Simulation summary

compound & symmetry & functional & avg. NN distance at the Sc site (4 neighbors) [Å] \\
\hline
ordered Sc$_{0.25}$Al$_{0.75}$N & Pm & r2SCAN & 2.064 \\